{"compound": "scandium carbide (Sc2C)", "space_group": "P-3m1", "system": "Pb_Sc, site fraction 1/18", "method": "rev-vdW-DF2", "electronic DOS in a window of about ±0.4 eV centered on the Fermi energy [states/eV per atom]": 0.785}
{"compound": "iron gallium silicide (Fe2GaSi)", "space_group": "P4/mmm", "system": "neutral N_i, 32-atom simulation cell", "method": "r²SCAN", "electronic DOS in a window of about ±0.4 eV centered on the Fermi energy [states/eV per atom]": 0.561, "DOS spin polarization near EF [%]": 0.40, "maximum site-projected spin moment [μ_B]": 0.209}
{"compound": "Rh-Ni-Zn compound Rh2NiZn3", "space_group": "P-3m1", "system": "Al_Zn (next to 1 Ni, 7 Rh and 6 Zn), site fraction 1/18", "method": "r²SCAN+rVV10", "electronic DOS in a window of about ±0.4 eV centered on the Fermi energy [states/eV per atom]": 0.380}
{"compound": "rhodium zinc antimonide (Rh4Zn3Sb)", "space_group": "I4/mmm", "system": "neutral Va_Zn (next to 8 Rh, 1 Sb and 5 Zn), 32-atom simulation cell", "method": "r²SCAN", "electronic DOS in a window of about ±0.4 eV centered on the Fermi energy [states/eV per atom]": 0.292}
{"compound": "Sc4SbS2", "space_group": "P2_1/m", "method": "HSE", "electronic DOS in a window of about ±0.4 eV centered on the Fermi energy [states/eV per atom]": 0.404}
{"compound": "NbVW2", "space_group": "F-43m", "system": "Pb substituting for V, 1 in 8", "method": "HSE", "electronic DOS in a window of about ±0.4 eV centered on the Fermi energy [states/eV per atom]": 0.623}
{"compound": "Ba-Sr-Ca compound Ba3Sr3Ca8", "space_group": "P-1", "system": "neutral Va_Ca (next to 4 Ba, 6 Ca and 2 Sr), 28-atom simulation cell", "method": "r²SCAN", "electronic DOS in a window of about ±0.4 eV centered on the Fermi energy [states/eV per atom]": 1.286}
{"compound": "A15 IrNb3", "system": "Re_Nb, site fraction 1/24", "method": "r²SCAN-L", "electronic DOS in a window of about ±0.4 eV centered on the Fermi energy [states/eV per atom]": 0.794}
{"compound": "Zr-Ta-Ir-Ga compound ZrTa2Ir2Ga2", "space_group": "R-3m", "method": "vdW-DF-C09", "electronic DOS in a window of about ±0.4 eV centered on the Fermi energy [states/eV per atom]": 0.405}
{"compound": "Mg-In compound MgIn7", "space_group": "Fm-3m", "system": "Cd_Mg, site fraction 1/4", "method": "GGA-PBEsol", "remark": "doubtful", "electronic DOS in a window of about ±0.4 eV centered on the Fermi energy [states/eV per atom]": 0.515}
{"compound": "W3ReS7Se", "space_group": "P3m1", "system": "Te substituting for S (site 7 of 7), 1 in 21", "method": "r²SCAN+D3(BJ)", "electronic DOS in a window of about ±0.4 eV centered on the Fermi energy [states/eV per atom]": 0.213}
{"compound": "Sc-Pt-Pd-In compound ScPtPdIn", "space_group": "F-43m", "method": "GGA-PBEsol", "electronic DOS in a window of about ±0.4 eV centered on the Fermi energy [states/eV per atom]": 0.485}
{"compound": "Ba-Au-In compound BaAu2In", "space_group": "R-3m", "system": "neutral Va_Au, 32-atom simulation cell", "method": "GGA-PBEsol", "electronic DOS in a window of about ±0.4 eV centered on the Fermi energy [states/eV per atom]": 0.556}
{"compound": "hafnium zirconium niobium sulfide (HfZrNbS6)", "system": "neutral Va_Hf in a sheet, 36-atom simulation cell", "method": "r²SCAN", "electronic DOS in a window of about ±0.4 eV centered on the Fermi energy [states/eV per atom]": 0.024}
{"compound": "Ca-Sc-Zn compound CaScZn4", "space_group": "F-43m", "system": "Al_Zn, site fraction 1/16", "method": "r²SCAN", "electronic DOS in a window of about ±0.4 eV centered on the Fermi energy [states/eV per atom]": 0.485}
{"compound": "gamma-Ni", "system": "Re_Ni, site fraction 1/27", "method": "optB88-vdW", "electronic DOS in a window of about ±0.4 eV centered on the Fermi energy [states/eV per atom]": 1.558, "DOS spin polarization near EF [%]": -40.14, "total magnetic moment per cell [μ_B]": 11.09, "maximum site-projected spin moment [μ_B]": 0.579}
{"compound": "Hf-Ti-In compound Hf3Ti2In3", "space_group": "P6_3/mcm", "system": "neutral Va_In, 32-atom simulation cell", "method": "rev-vdW-DF2", "electronic DOS in a window of about ±0.4 eV centered on the Fermi energy [states/eV per atom]": 1.118}
{"compound": "lanthanum copper manganese germanide (La2CuMn3Ge4)", "space_group": "P-4m2", "method": "r²SCAN", "electronic DOS in a window of about ±0.4 eV centered on the Fermi energy [states/eV per atom]": 0.355, "DOS spin polarization near EF [%]": -23.57, "maximum site-projected spin moment [μ_B]": 4.009}
{"compound": "Y-Zr-In compound YZr5In6", "space_group": "Immm", "method": "optPBE-vdW", "electronic DOS in a window of about ±0.4 eV centered on the Fermi energy [states/eV per atom]": 0.747}
{"compound": "Ni3N", "space_group": "P6322", "method": "LDA", "electronic DOS in a window of about ±0.4 eV centered on the Fermi energy [states/eV per atom]": 0.666}
{"compound": "Mn3SnN", "space_group": "Pm-3m", "method": "r²SCAN-L", "electronic DOS in a window of about ±0.4 eV centered on the Fermi energy [states/eV per atom]": 0.775, "DOS spin polarization near EF [%]": 5.73, "maximum site-projected spin moment [μ_B]": 0.890, "measured": "Mn3SnN (T1 tetragonal (c/a > 1)): ordered moment = 3.5 μB (for Mn, Mn(III) site, approximate, preliminary data, neutron diffraction)"}
{"compound": "uranium iron germanide (UFe6Ge6)", "space_group": "P6/mmm", "system": "Si_Ge (site 3 of 3), 16.7% Si-doped", "method": "GGA-PBEsol", "remark": "doubtful", "electronic DOS in a window of about ±0.4 eV centered on the Fermi energy [states/eV per atom]": 1.256, "DOS spin polarization near EF [%]": -10.88, "total magnetic moment per cell [μ_B]": 9.033}
{"compound": "L12 Pt3Cr", "space_group": "Pm-3m", "system": "Pd_Cr, 25% Pd-doped", "method": "r²SCAN", "electronic DOS in a window of about ±0.4 eV centered on the Fermi energy [states/eV per atom]": 1.172, "DOS spin polarization near EF [%]": 36.64, "total magnetic moment per cell [μ_B]": 9.07, "maximum site-projected spin moment [μ_B]": 3.192}
{"compound": "NbGeTe4", "system": "neutral Va_Te (next to 2 Nb and 3 Te) in a sheet, 36-atom simulation cell", "method": "HSE", "remark": "doubtful: the cells may differ in a second way, such as a distortion that only some of them made, so their differences needn't come from the stated change", "electronic DOS in a window of about ±0.4 eV centered on the Fermi energy [states/eV per atom]": 0.306}
{"compound": "Fe3C-type Pt3Si", "system": "Sn_Si, site fraction 1/8", "method": "MS1", "electronic DOS in a window of about ±0.4 eV centered on the Fermi energy [states/eV per atom]": 0.322}
{"compound": "Nb-Pd compound NbPd8", "space_group": "I4/mmm", "method": "GGA-PBEsol", "electronic DOS in a window of about ±0.4 eV centered on the Fermi energy [states/eV per atom]": 0.818}
{"compound": "Si2C", "space_group": "I41/amd", "method": "r²SCAN", "electronic DOS in a window of about ±0.4 eV centered on the Fermi energy [states/eV per atom]": 0.140}
{"compound": "Zr3C2Sn", "space_group": "P63/mmc", "system": "neutral Zr vacancy (3-fold site), 36-atom cell", "method": "r²SCAN", "electronic DOS in a window of about ±0.4 eV centered on the Fermi energy [states/eV per atom]": 0.268}
{"compound": "Zr3Se", "space_group": "I-4", "method": "rMS-RPBEl", "electronic DOS in a window of about ±0.4 eV centered on the Fermi energy [states/eV per atom]": 0.788}
{"compound": "skutterudite Pt4BaGe12", "system": "Al_Pt, site fraction 1/8", "method": "GGA-PBEsol", "electronic DOS in a window of about ±0.4 eV centered on the Fermi energy [states/eV per atom]": 0.453}
{"compound": "Hf4NbC5", "space_group": "R-3m", "system": "N substituting for C (site 3 of 3), 1 in 20", "method": "mBEEF", "electronic DOS in a window of about ±0.4 eV centered on the Fermi energy [states/eV per atom]": 0.199}
{"compound": "Zr-Nb-Mo-Ir compound ZrNbMoIr", "space_group": "F-43m", "method": "r²SCAN+SOC", "electronic DOS in a window of about ±0.4 eV centered on the Fermi energy [states/eV per atom]": 0.412}